the aqueous conversion of [Ce(H2PO4)(H2O)7]²⁺ (square antiprismatic, doublet, ligand bound by 1 phosphoryl O, protonated at phosphoryl O ×2) to [Ce(H2PO4)(H2O)6]²⁺ (capped trigonal prismatic, doublet, ligand bound by 1 phosphoryl O, protonated at phosphoryl O ×2), balanced by liquid water; ligand, in any protonation state: phosphate
functional: ωB97M-V/SMD//B3LYP-D4 with no outer waters
remark: not checked against measurements
standard Gibbs energy change at 25 °C: 2.5 kJ/mol

aqueous conversion of [Ga(HS)(H2O)5]²⁺ (octahedral, singlet) to [Ga(HS)(H2O)4]²⁺ (trigonal bipyramidal, singlet), balanced by liquid water; ligand, in any protonation state: sulfide
functional: ωB97M-V/SMD//B3LYP-D4 with no outer waters
remark: not checked against measurements
standard Gibbs energy change at 25 °C: 19.5 kJ/mol

aqueous conversion of [Ce(O2)(H2O)6]²⁺ (distorted dodecahedral, singlet, ligand bound by 2 O) to [Ce(O2)(H2O)5]²⁺ (pentagonal bipyramidal, singlet, ligand bound by 2 O), balanced by liquid water; ligand, in any protonation state: peroxide
functional: PBE0-D3(BJ)/SMD//B3LYP-D4 with no outer waters
remark: not checked against measurements; a structure keeps a stray imaginary mode
standard Gibbs energy change at 25 °C: 9.2 kJ/mol

the aqueous conversion of [La(SO4)(H2O)7]⁺ (capped square antiprismatic, singlet, ligand bound by 2 sulfuryl O) to [La(SO4)(H2O)7]⁺ (square antiprismatic, singlet, ligand bound by 1 sulfuryl O), ligand, in any protonation state: sulfate
functional: PBE0-D3(BJ)/SMD//B3LYP-D4 with no outer waters
remark: not checked against measurements
standard Gibbs energy change at 25 °C: 3.6 kJ/mol

the aqueous conversion of [HfF(OH)2(H2O)4]⁺ (pentagonal bipyramidal, singlet) to [HfF(OH)2(H2O)3]⁺ (octahedral, singlet), balanced by liquid water
functional: PBE0-D3(BJ)/SMD//B3LYP-D4 with no outer waters
remark: not checked against measurements
standard Gibbs energy change at 25 °C: -17.3 kJ/mol

formation of trigonal bipyramidal [MoO2Cl2(H2O)] (singlet) from distorted octahedral [MoO2Cl2(H2O)2] (singlet) in water, atom balance closed with H2O(liq)
functional: PBE0-D3(BJ)/SMD//B3LYP-D4 with no outer waters
remark: not checked against measurements
standard Gibbs energy change at 25 °C: 14.7 kJ/mol

aqueous conversion of [Bi(C3H4N2)(OH)(H2O)4]²⁺ (pentagonal pyramidal, singlet, ligand bound by 1 ring N, protonated at ring N) to [Bi(C3H4N2)(OH)(H2O)3]²⁺ (square pyramidal, singlet, ligand bound by 1 ring N, protonated at ring N), balanced by liquid water; ligand, in any protonation state: pyrazole
functional: ωB97M-V/SMD//B3LYP-D4 with no outer waters
remark: not checked against measurements
standard Gibbs energy change at 25 °C: 0.1 kJ/mol

aqueous conversion of [Bi(NH3)2(H2O)6]³⁺ (dodecahedral, singlet) to [Bi(NH3)2(H2O)5]³⁺ (pentagonal bipyramidal, singlet), atom balance closed with H2O(liq)
functional: ωB97M-V/SMD//B3LYP-D4 with no outer waters
remark: not checked against measurements
standard Gibbs energy change at 25 °C: -2.9 kJ/mol

the aqueous conversion of [HfCl2(OH)2(H2O)2] (distorted octahedral, singlet) to [HfCl2(OH)2(H2O)3] (capped octahedral, singlet), balanced by liquid water
functional: PBE0-D3(BJ)/SMD//B3LYP-D4 with no outer waters
remark: not checked against measurements
standard Gibbs energy change at 25 °C: 32.0 kJ/mol

aqueous conversion of [Cu(H3SiO4)2(H2O)4] (octahedral, doublet, ligand bound by 2 O, protonated at O ×6) to [Cu(H3SiO4)2(H2O)3] (square pyramidal, doublet, ligand bound by 2 O, protonated at O ×6), balanced by liquid water; ligand, in any protonation state: silicate
functional: PBE0-D3(BJ)/SMD//B3LYP-D4 with no outer waters
remark: not checked against measurements
standard Gibbs energy change at 25 °C: -13.7 kJ/mol

the aqueous conversion of [Cu(C3H5NO2S)(H2O)3] (square pyramidal, doublet, ligand bound by 1 amine N and 1 thiol S) to [Cu(C3H5NO2S)(H2O)2] (square planar, doublet, ligand bound by 1 amine N and 1 thiol S), balanced by liquid water; ligand, in any protonation state: L-cysteinate
functional: LC-ωPBE-D3(BJ)/SMD//B3LYP-D4 with no outer waters
remark: not checked against measurements
standard Gibbs energy change at 25 °C: 4.2 kJ/mol

aqueous conversion of [Mn(HO2)3(H2O)3]⁻ (distorted octahedral, sextet, ligand bound by 2 O and 1 OH, protonated at O ×2 and coordinated O) to [Mn(HO2)2(H2O2)(OH)(H2O)]⁻ (trigonal bipyramidal, sextet, ligand bound by 2 O and 1 OH, protonated at O ×3 and coordinated O), balanced by liquid water; ligand, in any protonation state: peroxide
functional: r²SCAN-D4/SMD//B3LYP-D4 with no outer waters
remark: not checked against measurements
standard Gibbs energy change at 25 °C: -8.3 kJ/mol

aqueous conversion of [Co(C3H4N2)2(H2O)4]²⁺ (octahedral, quartet, ligand bound by 2 ring N, protonated at ring N ×2) to [Co(C3H4N2)2(H2O)2]²⁺ (tetrahedral, quartet, ligand bound by 2 ring N, protonated at ring N ×2), balanced by liquid water; ligand, in any protonation state: imidazole
functional: ωB97M-V/SMD//B3LYP-D4 with no outer waters
remark: not checked against measurements
standard Gibbs energy change at 25 °C: 24.7 kJ/mol

aqueous conversion of [Ru(C4H4O5)(H2O)4]⁺ (octahedral, doublet, ligand bound by 1 alcohol O and 1 carboxyl O, protonated at carboxyl O) to [Ru(C4H4O5)(H2O)3]⁺ (octahedral, doublet, ligand bound by 1 alcohol O and 2 carboxyl O, protonated at carboxyl O), balanced by liquid water; ligand, in any protonation state: L-malate
functional: r²SCAN-D4/SMD//B3LYP-D4 with no outer waters
remark: not checked against measurements
standard Gibbs energy change at 25 °C: -1.5 kJ/mol

aqueous conversion of [Ca(C2O4)(H2O)6] (dodecahedral, singlet, ligand bound by 2 carboxyl O) to [Ca(C2O4)(H2O)4] (octahedral, singlet, ligand bound by 2 carboxyl O), balanced by liquid water; ligand, in any protonation state: oxalate
functional: ωB97M-V/SMD//B3LYP-D4 with no outer waters
remark: not checked against measurements
standard Gibbs energy change at 25 °C: 1.6 kJ/mol

aqueous conversion of [Ru(NH2OH)2(H2O)4]³⁺ (octahedral, doublet, ligand bound by 1 O on N and 1 amine N, protonated at O on N and amine N) to [Ru(NH2OH)2(H2O)4]³⁺ (octahedral, doublet, ligand bound by 2 O on N, protonated at amine N ×2), ligand, in any protonation state: hydroxylamine
functional: r²SCAN-D4/SMD//B3LYP-D4 with no outer waters
remark: not checked against measurements
standard Gibbs energy change at 25 °C: -2.0 kJ/mol

the aqueous conversion of [ZrF(OH)2(H2O)4]⁺ (pentagonal bipyramidal, singlet) to [ZrF(OH)2(H2O)3]⁺ (octahedral, singlet), balanced by liquid water
functional: PBE0-D3(BJ)/SMD//B3LYP-D4 with no outer waters
remark: not checked against measurements
standard Gibbs energy change at 25 °C: -17.5 kJ/mol

aqueous conversion of [Ce(HO2)(OH)(H2O)5]⁺ (distorted dodecahedral, doublet, ligand bound by 1 O and 1 OH, protonated at coordinated O) to [Ce(HO2)(OH)(H2O)4]⁺ (pentagonal bipyramidal, doublet, ligand bound by 1 O and 1 OH, protonated at coordinated O), balanced by liquid water; ligand, in any protonation state: peroxide
functional: r²SCAN-D4/SMD//B3LYP-D4 with no outer waters
remark: not checked against measurements; Ce's f orbital was held fixed, which can move it by several kJ/mol
standard Gibbs energy change at 25 °C: -2.9 kJ/mol

aqueous conversion of [Fe(C2H2N3)(H2O)5]⁺ (octahedral, quintet, ligand bound by 1 ring N) to [Fe(C2H3N3)(OH)(H2O)4]⁺ (octahedral, quintet, ligand bound by 1 ring N, protonated at ring N), balanced by liquid water; ligand, in any protonation state: 1,2,4-triazole
functional: LC-ωPBE-D3(BJ)/SMD//B3LYP-D4 with no outer waters
remark: not checked against measurements
standard Gibbs energy change at 25 °C: 8.7 kJ/mol

aqueous conversion of [Ce(HO2)2(H2O)5]⁺ (distorted tricapped trigonal prismatic, doublet, ligand bound by 2 O and 2 OH, protonated at coordinated O ×2) to [Ce(HO2)2(H2O)5]⁺ (dodecahedral, doublet, ligand bound by 2 O and 1 OH, protonated at O and coordinated O), ligand, in any protonation state: peroxide
functional: LC-ωPBE-D3(BJ)/SMD//B3LYP-D4 with no outer waters
remark: not checked against measurements
standard Gibbs energy change at 25 °C: 11.0 kJ/mol

aqueous conversion of [Ru(C4H3O6)(H2O)3] (octahedral, doublet, ligand bound by 1 alcohol O and 2 carboxyl O, protonated at alcohol O) to [Ru(C4H3O6)(H2O)4] (octahedral, doublet, ligand bound by 1 alcohol O and 1 carboxyl O, protonated at alcohol O), balanced by liquid water; ligand, in any protonation state: L-tartrate
functional: LC-ωPBE-D3(BJ)/SMD//B3LYP-D4 with no outer waters
remark: not checked against measurements
standard Gibbs energy change at 25 °C: 33.3 kJ/mol

the aqueous conversion of [Mn(C2H3O2)(H2O)4]⁺ (distorted octahedral, sextet, ligand bound by 2 carboxyl O) to [Mn(C2H3O2)(H2O)5]⁺ (octahedral, sextet, ligand bound by 1 carboxyl O), balanced by liquid water; ligand, in any protonation state: acetate
functional: LC-ωPBE-D3(BJ)/SMD//B3LYP-D4 with no outer waters
remark: not checked against measurements
standard Gibbs energy change at 25 °C: 6.9 kJ/mol

aqueous conversion of [Sc(C2H5NO2)(OH)(H2O)4]²⁺ (pentagonal bipyramidal, singlet, ligand bound by 2 carboxyl O, protonated at amine N) to [Sc(C2H4NO2)(H2O)5]²⁺ (capped trigonal prismatic, singlet, ligand bound by 1 amine N and 1 carboxyl O), balanced by liquid water; ligand, in any protonation state: glycinate
functional: PBE0-D3(BJ)/SMD//B3LYP-D4 with no outer waters
remark: not checked against measurements
standard Gibbs energy change at 25 °C: 4.4 kJ/mol

aqueous conversion of [Ru(OH)5(H2O)]⁻ (octahedral, triplet) to [Ru(OH)5]⁻ (trigonal bipyramidal, singlet), atom balance closed with H2O(liq)
functional: PBE0-D3(BJ)/SMD//B3LYP-D4 with no outer waters
remark: not checked against measurements
standard Gibbs energy change at 25 °C: 17.1 kJ/mol

the aqueous conversion of [Hf(C2O4)(OH)2(H2O)3] (pentagonal bipyramidal, singlet, ligand bound by 2 carboxyl O) to [Hf(C2O4)(OH)2(H2O)2] (octahedral, singlet, ligand bound by 2 carboxyl O), balanced by liquid water; ligand, in any protonation state: oxalate
functional: r²SCAN-D4/SMD//B3LYP-D4 with no outer waters
remark: not checked against measurements
standard Gibbs energy change at 25 °C: 1.0 kJ/mol

aqueous process yielding the trigonal-bipyramidal anion [SnCl3(OH)2]⁻ from the octahedral anion [SnCl3(OH)2(H2O)]⁻ (singlet reactant and product), atom balance closed with H2O(liq)
functional: PBE0-D3(BJ)/SMD//B3LYP-D4 with no outer waters
remark: not checked against measurements
standard Gibbs energy change at 25 °C: -1.8 kJ/mol

the aqueous conversion of [Ni(C7H5N2)(H2O)5]⁺ (octahedral, triplet, ligand bound by 1 ring N) to [Ni(C7H6N2)(OH)(H2O)3]⁺ (square pyramidal, triplet, ligand bound by 1 ring N, protonated at ring N), balanced by liquid water; ligand, in any protonation state: benzimidazole
functional: PBE0-D3(BJ)/SMD//B3LYP-D4 with no outer waters
remark: not checked against measurements
standard Gibbs energy change at 25 °C: 11.0 kJ/mol

aqueous conversion of [Ti(C6H4O2)(OH)2(H2O)2] (distorted octahedral, singlet, ligand bound by 2 phenolic O) to [Ti(C6H4O2)(OH)2(H2O)] (trigonal bipyramidal, singlet, ligand bound by 2 phenolic O), balanced by liquid water; ligand, in any protonation state: catecholate
functional: ωB97M-V/SMD//B3LYP-D4 with no outer waters
remark: not checked against measurements
standard Gibbs energy change at 25 °C: 4.0 kJ/mol

the aqueous conversion of [Ge(OH)(H2O)3]⁺ (seesaw, singlet) to [Ge(OH)(H2O)2]⁺ (trigonal pyramidal, singlet), balanced by liquid water
functional: r²SCAN-D4/SMD//B3LYP-D4 with no outer waters
remark: not checked against measurements
standard Gibbs energy change at 25 °C: -4.6 kJ/mol

aqueous conversion of [Hf(C2H3O2)(OH)4(H2O)]⁻ (octahedral, singlet, ligand bound by 1 carboxyl O) to [Hf(C2H3O2)(OH)4]⁻ (octahedral, singlet, ligand bound by 2 carboxyl O), balanced by liquid water; ligand, in any protonation state: acetate
functional: PBE0-D3(BJ)/SMD//B3LYP-D4 with no outer waters
remark: not checked against measurements
standard Gibbs energy change at 25 °C: 2.0 kJ/mol

the aqueous conversion of [RuO3(OH)(H2O)] (trigonal bipyramidal, doublet) to [RuO3(OH)] (tetrahedral, doublet), balanced by liquid water
functional: ωB97M-V/SMD//B3LYP-D4 with 12 explicit outer waters and a learned potential's vibrations
remark: not checked against measurements; unsure by about 10 kJ/mol; spin-contaminated
standard Gibbs energy change at 25 °C: 8.0 kJ/mol

the aqueous conversion of [Hg(C2H3O2)(H2O)3]⁺ (roughly trigonal bipyramidal, singlet, ligand bound by 2 carboxyl O) to [Hg(C2H3O2)(H2O)4]⁺ (square pyramidal, singlet, ligand bound by 1 carboxyl O), balanced by liquid water; ligand, in any protonation state: acetate
functional: LC-ωPBE-D3(BJ)/SMD//B3LYP-D4 with no outer waters
remark: not checked against measurements
standard Gibbs energy change at 25 °C: 9.6 kJ/mol